| crystal | case | method | mean in-plane stress (positive if tensile) [GPa] |
|---|---|---|---|
| tetragonal (P42/nmc) Hf0.5Zr0.5O2 with Ce on 12.5% of the cation sites | clamped to the polar phase's (001) plane at 0% biaxial strain, in its own lowest orientation, one quasi-random Hf14Zr14Ce4O64 cell | r²SCAN+rVV10 | 1.2 |